First-principles data

Task: estimate the B2GP-PLYP-D3(BJ)//ωB97X-D3(BJ) result for the IrOCl2⁻ + Cl dissociation channel of electron attachment to an isolated IrOCl3 molecule (remark: not checked against measurements).
Answer: reaction threshold energy from thermochemistry at 0 K -0.56 eV

Q: What does HSE06-D3(BJ)//r²SCAN+rVV10 give for the reaction O-[C6H12BO2]* + MoO2Cl2 → O-MoOCl2(O[C6H12BO2])* at a full inhibitor layer of pinacolborane (bound by HBpin + H* → BC6H12O2* + H2; 2.8 per nm²), less one molecule per cell, on amorphous SiO2 with 4.1 OH per nm² (1.45 nm² cell) (remark: not checked against measurements; one patch of a glass that a learned potential made; the slab has a lower form)?
A: The transition-state energy relative to the separated reactants is 0.93 eV, the transition-state energy relative to the adsorbed state is 1.70 eV and the ΔE_r for forming the adsorbed products from the non-interacting reactants is -0.19 eV.

Q: What does LDA give for wurtzite-structure AlN ((0001) film at +3% biaxial strain) (remark: not checked against measurements)?
A: The open-circuit LA velocity along c, v_L^D is 10.21 km s⁻¹.

Task: estimate the transition-state theory on optB88-vdW//r²SCAN+rVV10 result for the reaction triazole → C2H2N3* + H* (by N-H scission; triazole = 1,2,4-triazole) on amorphous Al2O3 with 7.2 OH per nm² (1.11 nm² cell, gas at 10 Pa) (remark: r2SCAN+rVV10 missed its lab check on sticking probabilities; includes a surface proton's move; one patch of a glass that a learned potential made; other bonds change too; the product can fall back, so it assumes a further step that takes 1 s; the slab has a lower form; with estimated vibrations).
Answer: log10 of the net turnover frequency in s⁻¹ at 150 °C, neglecting competing reactions -6.8, log10 of the net turnover frequency in s⁻¹ at 250 °C, neglecting competing reactions -5.8, log10 of the net turnover frequency in s⁻¹ at 350 °C, neglecting competing reactions -6.8 and log10 of the net turnover frequency in s⁻¹ at 450 °C, neglecting competing reactions -7.8

Q: What does HSE06 give for Cu on a lattice site (Cu_{Si}) in silicon (net spin 1 μB at charge 0 and 0 μB at charge -1) (remark: the spin is unsure; a lower electronic state was found; such energies were too low in their lab check)?
A: The vertical emission energy for radiative electron capture at charge state 0 is 0.44 eV, the vertical photoionisation energy for electron release from charge state -1 is 0.82 eV, the vertical photoluminescence energy for hole capture at charge -1 is 0.32 eV and the vertical valence-band-to-defect transition energy, initial charge 0 is 0.70 eV.

Q: What does ωB97M-V//PBE0-D3(BJ) give for the gas-phase reaction SI2 → SI + I (remark: not checked against measurements; spin-orbit coupling is treated only roughly)?
A: The ΔH_diss(298 K) of the bond is 144.3 kJ/mol, the G(products) − G(reactants) at 298 K and 1 bar is 110 kJ/mol, the G(products) − G(reactants) at 500 K and 1 bar is 87 kJ/mol and the G(products) − G(reactants) at 700 K and 1 bar is 63 kJ/mol.

Q: What does LDA give for wurtzite Al0.83Sc0.17N with charge-compensating vacancies on 4.17% of cation sites and 4.17% of N sites (stress-free, one quasi-random Al38Sc8N46 cell) (remark: the same calculation in r2SCAN+rVV10 missed its lab check)?
A: The kt2 (electromechanical coupling) is 19.8 %.

Task: estimate the r²SCAN-D4//ωB97X-D3(BJ) result for the gas-phase dissociative ionization e⁻ + SnMe3(OPh) → SnMe2(OPh) + CH3⁺ + 2 e⁻ (remark: not checked against measurements).
Answer: reaction threshold energy from thermochemistry at 0 K 12.78 eV

Q: What does rev-vdW-DF2 give for the reaction SiF3* → SiF2* + F* on Si-terminated Mo5Si3(110) (remark: not checked against measurements)?
A: The surface reaction energy ΔE, each adsorbate in its own cell is 0.21 eV.

Q: What does r²SCAN+rVV10 on rescaled rev-vdW-DF2 geometries give for P substituting for one Al atom in the top layer of Al/Co-terminated CoAl(110) (remark: the same calculation in rev-vdW-DF2 missed its lab check on pure metals; the slab may have a lower magnetic state)?
A: The reaction energy of P-for-Al substitution by PH3 gas, with 3/2 H2(g) and solid Al as by-products is -0.74 eV and the seg. energy (ref. like site at depth 4.1 Å, negative favors this site) is -1.27 eV.

Task: estimate the RPBE//r²SCAN+rVV10 result for the reaction La* + pyridine(g) → La(py)* (py = pyridine) at a top La atom (originally bonded to 8 Cl) on (10-10)-oriented LaCl3 surface (1.96 nm² cell) (remark: not checked against measurements).
Answer: reaction energy of ligand uptake -0.47 eV

Q: What does rev-vdW-DF2 give for pseudomorphic Ir on bare TiC(100) (remark: the same calculation in r2SCAN+rVV10 missed its lab check on wetting)?
A: The incremental formation energy per atom of layer 1 vs. unstrained bulk metal (negative values indicate wetting) is 0.85 eV, the formation energy per atom of monolayer 2 relative to the unstrained bulk metal is 0.29 eV, the formation energy per atom of monolayer 3 relative to the unstrained bulk metal is 0.47 eV, the formation energy of the first monolayer per unit area, from the bulk metal and the bare substrate is 1.47 J/m2 and the −E_ads per atom for the first monolayer, relative to free atoms (positive = bound) is 6.85 eV.

Task: estimate the harmonic transition-state theory on RPBE//rev-vdW-DF2 result for the reaction Ru(CO)4* → Ru(CO)3* + CO* on Al-terminated RuAl(100) precovered with 3.7 C2H5 per nm² (1.07 nm² cell) (remark: it may split as it lands; the layer rearranges into a higher form than its reference, and a lower one may exist; may be too fast, as any rise to the separated fragments isn't counted).
Answer: lg(k_fwd/s⁻¹) at 200 °C 11.4, lg(k_fwd/s⁻¹) at 300 °C 11.6 and lg(k_fwd/s⁻¹) at 400 °C 11.7

Q: What does r²SCAN+rVV10//rev-vdW-DF2 give for MoOCl2 adsorbed on Mo(110) precovered with 6.2 O per nm² (1.12 nm² cell) (remark: the same calculation in rev-vdW-DF2 missed its lab check on clean surfaces; the layer rearranges into a higher form than its reference, and a lower one may exist; an adsorbed state may be short-lived)?
A: The adsorption energy ΔE_ads (exothermic negative) is -4.06 eV and the change in adsorption energy relative to the clean surface (positive = weaker binding) is 1.19 eV.

Q: What does DLPNO-CCSD(T)/CBS//B3LYP-D4 plus ωB97M-V/SMD solvation give for F⁻-induced Si–O bond scission in Si(CH3)2F–OSiH3 (low-k SiCOH cluster model) in aqueous solution (3 further explicit waters, etchant at 1 mol/L, associative path) (remark: this method missed its lab check; the change with temperature is unreliable)?
A: The log10(k_Eyring/s⁻¹) per bond at 80 °C with 1 mol/L etchant is 0.0.

Task: estimate the PBEsol + Kubo-Greenwood result for O randomly substituted for C in titanium carbide (space group Fm-3m) (12.0 per 100 lattice sites, or 24% of the C sites, atoms at rest, averaged over directions) (remark: not checked against measurements).
Answer: residual resistivity ρ_0 57.4 μΩ·cm and residual resistivity per unit defect concentration 4.8 μΩ cm per % of sites